Simulation summary

compound & space group & system & theory & remark & result \\
\hline
CaIr$_3$ & Pc, monoclinic & - & DFT-r2SCAN & - & net magnetic moment 0.00 μB/atom \\
InCrBr$_7$ & P$\bar{1}$, triclinic & - & r2SCAN+U+rVV10 & the magnetic order is undecided & largest atomic moment 2.91 μB; magnetisation 0.13 T; lead of parallel spins over the best other order -1 meV per magnetic atom \\
Zr$_4$B$_{33}$ & P$\bar{3}$m1, trigonal & non-spin-polarized & DFT-r2SCAN & - & formation energy -0.29 eV/atom \\
orthorhombic magnesium tin nitride & - & - & HSEsol & - & volume 13.6 Å³/atom \\
SrV$_2$O$_4$ & I4$_1$/amd, tetragonal & - & r2SCAN+U & - & largest atomic moment 1.58 μB; magnetisation 0.52 T; lead of parallel spins over the best other order 5 meV per magnetic atom \\
MgNi$_2$Mn$_3$O$_8$ & Imm2, orthorhombic & - & r2SCAN+U & - & calculated band gap 0.57 eV \\
SrCa$_2$LaMnFeNb$_2$O$_{12}$ & Cc, monoclinic & - & r2SCANh & - & largest atomic moment 4.08 μB; magnetisation 0.00 T; lead of parallel spins over the best other order -119 meV per magnetic atom \\
BaCuScTe$_3$ & Cmcm, orthorhombic & - & r2SCAN+rVV10 & - & bulk modulus 45 GPa \\
Au$_2$CmBr$_5$ & I4$_1$/amd, tetragonal & - & r2SCAN+rVV10 & - & volume 37.9 Å³/atom \\
Sc$_8$FeRu$_3$Cd$_4$ & Pm$\bar{3}$m, cubic & - & DFT-r2SCAN & - & formation energy -0.40 eV/atom \\
YMo$_2$N$_5$ & C2/c, monoclinic & - & r2SCAN+rVV10 & - & calculated least direct gap 0.21 eV \\
Na$_2$Se$_2$O$_7$ & C2/c, monoclinic & (011) facet & DFT-r2SCAN & perhaps lowered by a distortion & surface energy 0.20 J/m2 \\